Simulation summary

| formula | space group | functional | lowest optical phonon at the zone centre (negative if imaginary) [cm⁻¹] |
|---|---|---|---|
| Al2Cu | P-3m1 | GGA-PBEsol | 159.1 |